gas-phase DEA reaction e⁻ + XeF → Xe + F⁻ | ωB97M-V//ωB97X-D3(BJ) (remark: not checked against measurements) | thermochemical threshold at 0 K: -3.05 eV
process e⁻ + WO(NH2)2 → WO(NH2) + NH2⁻ (dissociative attachment, gas phase) | PBE0-D3(BJ)//ωB97X-D3(BJ) (remark: not checked against measurements) | thermochemical threshold at 0 K: 3.89 eV
gas-phase reaction e + GaClI2 → GaI2 + Cl⁺ + 2e | PBE0-D3(BJ)//ωB97X-D3(BJ) (remark: not checked against measurements) | thermochemical threshold at 0 K: 16.88 eV
process e⁻ + TaF2(NH2) → TaF2 + NH2⁻ (dissociative attachment, gas phase) | B2GP-PLYP-D3(BJ)//ωB97X-D3(BJ) (remark: not checked against measurements; a ground state's spin is unsure) | thermochemical threshold at 0 K: 3.92 eV
reaction CH3CHF2(g) + e⁻ → CH3CF2(g) + H⁻(g), parent molecule: 1,1-difluoroethane | r²SCAN-D4//ωB97X-D3(BJ) (remark: not checked against measurements) | thermochemical threshold at 0 K: 3.34 eV
the gas-phase dissociative electron attachment e⁻ + Sb(NMe2) → Sb⁻ + NMe2 | CCSD(T)//ωB97X-D3(BJ) (remark: not checked against measurements; a ground state's spin is unsure) | thermochemical threshold at 0 K: 0.82 eV
gas-phase ion-pair formation e⁻ + SnH(OMe) → Sn(OMe)⁺ + H⁻ + e⁻ | B2GP-PLYP-D3(BJ)//ωB97X-D3(BJ) (remark: not checked against measurements) | thermochemical threshold at 0 K: 8.41 eV
the gas-phase dissociative electron attachment e⁻ + InMeCl → InCl + CH3⁻ | CCSD(T)//ωB97X-D3(BJ) (remark: not checked against measurements) | thermochemical threshold at 0 K: 0.47 eV
gas-phase dissociative electron attachment e⁻ + YCl2(OiPr) → YCl(OiPr)⁻ + Cl | B2GP-PLYP-D3(BJ)//ωB97X-D3(BJ) (remark: not checked against measurements) | thermochemical threshold at 0 K: 4.16 eV
OH⁺ + SnF2(OH) + 2e⁻ fragmentation channel of gas-phase SnF2(OH)2 under electron impact | ωB97M-V//ωB97X-D3(BJ) (remark: not checked against measurements) | thermochemical threshold at 0 K: 16.63 eV
NO⁻ formation from gaseous Co(CO)2(NO)(PH3) by electron-induced ion-pair dissociation, leaving Co(CO)2(PH3)⁺ | PBE0-D3(BJ)//ωB97X-D3(BJ) (remark: not checked against measurements) | thermochemical threshold at 0 K: 8.18 eV
gas-phase ion-pair formation e⁻ + Hacac → acac⁺ (rearranged) + H⁻ + e⁻, parent molecule: acetylacetone (enol), acac: the neutral radical of the acetylacetonato ligand | B2GP-PLYP-D3(BJ)//ωB97X-D3(BJ) (remark: not checked against measurements) | thermochemical threshold at 0 K: 11.86 eV
gas-phase ion-pair formation e⁻ + Hacac → CH3C(CH)OH⁻ + CH3CO⁺ + e⁻, parent molecule: acetylacetone (enol) | PBE0-D3(BJ)//ωB97X-D3(BJ) (remark: not checked against measurements) | thermochemical threshold at 0 K: 10.79 eV
the gas-phase dissociative electron attachment e⁻ + CuF(dmap) → CuF + dmap⁻, dmap: 1-dimethylamino-2-propoxo | ωB97M-V//ωB97X-D3(BJ) (remark: not checked against measurements) | thermochemical threshold at 0 K: 1.60 eV
the gas-phase ion-pair formation e⁻ + Ta(O)Me3 → TaMe3⁺ + O⁻ + e⁻ | ωB97M-V//ωB97X-D3(BJ) (remark: not checked against measurements) | thermochemical threshold at 0 K: 13.29 eV
gas-phase dissociative electron attachment e⁻ + TiCl3(OtBu) → TiCl2(OtBu)⁻ + Cl | B2GP-PLYP-D3(BJ)//ωB97X-D3(BJ) (remark: not checked against measurements) | thermochemical threshold at 0 K: 3.01 eV
the gas-phase dissociative electron attachment e⁻ + BH(OMe)2 → BH(OMe)⁻ + OCH3 | CCSD(T)//ωB97X-D3(BJ) (remark: not checked against measurements) | thermochemical threshold at 0 K: 5.70 eV
H-atom loss on electron ionization of gaseous CH3CF=CH2 (products: CH2CFCH2⁺ + H + 2 e⁻), parent molecule: 2-fluoropropene | PBE0-D3(BJ)//ωB97X-D3(BJ) | thermochemical threshold at 0 K: 12.22 eV
gas-phase reaction e + MoI2 → MoI + I⁺ + 2e | ωB97M-V//ωB97X-D3(BJ) (remark: not checked against measurements; includes a large, rough spin-orbit shift) | thermochemical threshold at 0 K: 12.78 eV
gas-phase DEA channel B2(OH)4 + e⁻ → HOBB(OH)2⁻ + OH, parent molecule: tetrahydroxydiboron | PBE0-D3(BJ)//ωB97X-D3(BJ) (remark: not checked against measurements; a ground state's spin is unsure) | thermochemical threshold at 0 K: 6.14 eV
W⁻ + S channel of DEA to gaseous WS | CCSD(T)//ωB97X-D3(BJ) (remark: not checked against measurements; some of this molecule's thresholds have a large triples correction; includes a large, rough spin-orbit shift; a ground state's spin is unsure) | thermochemical threshold at 0 K: 4.05 eV
gas-phase DEA channel MoH(CO)4 + e⁻ → MoH(CO)3⁻ + CO | B2GP-PLYP-D3(BJ)//ωB97X-D3(BJ) (remark: not checked against measurements) | thermochemical threshold at 0 K: -1.59 eV
the gas-phase dissociative ionization e⁻ + TiCl4(OMe2) → TiCl4 + Me2O⁺ + 2 e⁻ | B2GP-PLYP-D3(BJ)//ωB97X-D3(BJ) (remark: not checked against measurements) | thermochemical threshold at 0 K: 10.26 eV
gas-phase ion-pair formation e⁻ + Rh(Me-amd)(C2H4) → Rh(Me-amd)⁻ + C2H4⁺ + e⁻, Me-amd: N,N'-dimethylacetamidinato | r²SCAN-D4//ωB97X-D3(BJ) (remark: not checked against measurements; a ground state's spin is unsure) | thermochemical threshold at 0 K: 11.92 eV
dissociative electron capture by gaseous ZrHCl3 to give ZrHCl2⁻ and atomic chlorine | r²SCAN-D4//ωB97X-D3(BJ) (remark: not checked against measurements; a ground state's spin is unsure) | thermochemical threshold at 0 K: 3.80 eV
the gas-phase dissociative electron attachment e⁻ + AsH2(NEtMe) → AsH(NEtMe)⁻ + H | PBE0-D3(BJ)//ωB97X-D3(BJ) (remark: not checked against measurements) | thermochemical threshold at 0 K: 1.85 eV
gas-phase dissociative ionization e⁻ + ZnMe(NHMe) → Zn(NHMe) + CH3⁺ + 2 e⁻ | ωB97M-V//ωB97X-D3(BJ) (remark: not checked against measurements) | thermochemical threshold at 0 K: 13.02 eV
gas-phase ion-pair formation e⁻ + HfBr(NMe2)2 → HfBr(NMe2)⁺ + NMe2⁻ + e⁻ | B2GP-PLYP-D3(BJ)//ωB97X-D3(BJ) (remark: not checked against measurements) | thermochemical threshold at 0 K: 9.94 eV
the gas-phase dissociative ionization e⁻ + Ir(allyl) → Ir⁺ + allyl + 2 e⁻ | B2GP-PLYP-D3(BJ)//ωB97X-D3(BJ) (remark: not checked against measurements; includes a large, rough spin-orbit shift; a ground state's spin is unsure) | thermochemical threshold at 0 K: 12.17 eV
gas-phase dissociative ionization e⁻ + SiCl3(dmp) → SiCl2(dmp)⁺ + Cl + 2 e⁻, dmp: 3-dimethylaminopropyl | B2GP-PLYP-D3(BJ)//ωB97X-D3(BJ) (remark: not checked against measurements) | thermochemical threshold at 0 K: 8.94 eV
gas-phase dissociative electron attachment e⁻ + TiCp(OMe)3 → TiCp(OMe)2⁻ + OCH3 | ωB97M-V//ωB97X-D3(BJ) (remark: not checked against measurements; a ground state's spin is unsure) | thermochemical threshold at 0 K: 3.39 eV
dissociative electron capture by gaseous LaOBr to give LaBr⁻ and atomic oxygen | PBE0-D3(BJ)//ωB97X-D3(BJ) (remark: not checked against measurements) | thermochemical threshold at 0 K: 6.54 eV